crystal	symmetry	system	method	density of states within about 0.2 eV of the Fermi level [states/eV per atom]
CaHgSn	P6₃mc	(101̄0) face, 16.6 Å film	LDA	0.343